Compound	Symmetry	System	Functional	Remark	Result
NiAl	Pm-3m	step along [001] on the (110) surface, unreconstructed, one layer high, from the vicinal (320) surface with terraces 10.1 Å wide, lowest-energy edge termination in PBEsol at midway chemical potentials, whose least coordinated atom is Al with 8 neighbours, with 0.5 more Al atoms per period than the crystal and its terraces would have	RPBE on rescaled PBEsol geometries	the same calculation in r2SCAN+rVV10 missed its lab check	ledge energy per edge period with μ at the mean of its pure-element bounds 316 meV; formation energy per unit length of step edge (chemical potentials centered between the pure-element bounds) 108.3 meV/Å; step formation energy per period in the Ni-rich limit (μ_Ni of pure Ni) 638 meV; step formation energy per period in the Al-rich limit (μ_Al of pure Al) -6 meV
RuAl	Pm-3m	step running parallel to [010] on Al-terminated (100) terraces, unreconstructed, one layer high, from the vicinal (501) surface with terraces 14.9 Å wide, second lowest-energy edge termination in PBEsol at midway chemical potentials, whose least coordinated atom is Al with 8 neighbours, with 0.5 fewer Al atoms per period than the crystal and its terraces would have	r2SCAN+rVV10 on rescaled PBEsol geometries	this method missed its lab check	ledge energy per edge period with μ at the mean of its pure-element bounds 1191 meV; formation energy per unit length of step edge (chemical potentials centered between the pure-element bounds) 399.7 meV/Å; step formation energy per period in the Ru-rich limit (μ_Ru of pure Ru) 841 meV; step formation energy per period in the Al-rich limit (μ_Al of pure Al) 1541 meV
NiSi2	-	type A step (close-packed edge, {100}-type riser) between (111) terraces, fluorite structure, unreconstructed, terrace ending in a whole Si-Ni-Si layer, one layer high, from the vicinal (335) surface with terraces 12.1 Å wide, lowest-energy edge termination in PBEsol at midway chemical potentials, whose least coordinated atom is Si with 5 neighbours, stoichiometric	DFT (PBEsol)	the same calculation in r2SCAN+rVV10 missed its lab check	step formation energy E_step per unit cell along the step 750 meV; E_step per unit length 196.8 meV/Å
Mo	Im-3m	ledge along [-111] on the (211)-oriented surface, unreconstructed, one layer high, from the vicinal (312) surface with terraces 6.6 Å wide	DFT (PBEsol)	the same calculation in r2SCAN+rVV10 missed its lab check	step formation energy E_step per unit cell along the step 173 meV; E_step per unit length 64.0 meV/Å